DFT results

Q: What does r²SCAN give for the (001) surface of yttrium bismuth oxide (YBiO4) (P2/c, monoclinic) (outermost layer half a layer of O, subsurface half a layer of O, O and YBi)?
A: The outer atoms move out from slab middle (O) is -0.40 Å.

Task: estimate the r²SCAN result for the (0001) surface of ScMgAu2Zn2 (P-3m1) (ending in half a plane of Mg over AuZn).
Answer: outer atoms move out from slab middle (Mg) -0.23 Å

Q: What does r²SCAN give for the (10-10) surface of Hf5Si3N (P63/mcm) (ending in Si over Hf)?
A: The outer atoms move out from slab middle (Si) is -0.02 Å.

Task: estimate the r²SCAN result for the (001) surface of strontium osmium oxide (Sr7Os4O19) (C2/m, monoclinic) (outermost layer Sr, subsurface O).
Answer: outer atoms move out from slab middle (Sr) -0.30 Å